formula  system  functional  remark  highest zone-center phonon [cm⁻¹]
platinum diselenide  2D sheet, +3% in-plane biaxial strain  r²SCAN  without LO-TO splitting  227